First-principles data

## clean W(110) surface after addition of 14.2 H/nm², recoil ejection of W from the surface, kick along the outward normal to the W atom, which has 10 W-W and 3 W-H bonds to the surface and lies 1.10 Å below the highest atom, 0.85 nm² cell at 0 K, one trajectory after a recoil of 11.39 eV
r²SCAN molecular dynamics results
sphere-integrated magnetic moment on the W after 16.19 fs: 0.00 μ_B
sphere-integrated magnetic moment on the W after 31.59 fs: 1.42 μ_B
sphere-integrated magnetic moment on the W after 48.99 fs: 2.13 μ_B
sphere-integrated magnetic moment on the W after 69.98 fs: 2.71 μ_B
sphere-integrated magnetic moment on the W after 96.1 fs: 3.53 μ_B
sphere-integrated magnetic moment on the W after 129.1 fs: 4.03 μ_B